Calculated properties

ordered AgInTe$_{1.5}$Se$_{0.5}$ [Pc]
functional: PBEsol
enthalpy of mixing ΔH$_{mix}$ from the Pna21 end members AgInSe$_2$ and AgInTe$_2$: 3.562 meV/atom